[r²SCAN+SOC] Sn2Cu4Sr (space group I4/mcm): electronic density of states near the Fermi level (within about 0.4 eV) = 0.277 states/eV per atom
[r²SCAN+rVV10] InAg5 (space group R3m), Sn atom occupying an In lattice site (Sn_In), substituted fraction x = 1/4 (remark: doubtful): electronic density of states near the Fermi level (within about 0.4 eV) = 0.242 states/eV per atom
[r²SCAN] Ni5Si2 (space group Cccm), neutral Si vacancy (V_Si), 28-atom simulation cell: electronic density of states near the Fermi level (within about 0.4 eV) = 0.718 states/eV per atom
[r²SCAN+rVV10] YScPd (space group Pnma): electronic density of states near the Fermi level (within about 0.4 eV) = 1.026 states/eV per atom
[r²SCAN+D3(BJ)-ATM] Ag4Au7Pd (space group P-1), neutral Ag-on-Au antisite defect (Ag_Au) (site 4 of 4), 24-atom simulation cell: electronic density of states near the Fermi level (within about 0.4 eV) = 0.259 states/eV per atom
[optPBE-vdW] strontium copper oxychloride (space group I4/mmm): electronic density of states near the Fermi level (within about 0.4 eV) = 0.133 states/eV per atom
[HSE] Hf2Mn3Ga (space group P63/mmc): electronic density of states near the Fermi level (within about 0.4 eV) = 0.534 states/eV per atom
[GGA-PBEsol] GaIrFe6 (space group R-3m): electronic density of states near the Fermi level (within about 0.4 eV) = 0.857 states/eV per atom, DOS spin polarization near EF = -16.72 %, largest local magnetic moment (spin contribution) = 2.473 μB